DFT results

## vertical ZrSe2/GaSe heterostructure of monolayers
r2SCAN+rVV10 with HSE06 band edges results
conduction band discontinuity ΔE_c (positive if higher in ZrSe2): -1.51 eV

## vertical ScOBr/CdPSe3 heterostructure of monolayers
r2SCAN+rVV10 with HSE06 band edges results
conduction band discontinuity ΔE_c (positive if higher in ScOBr): 0.573 eV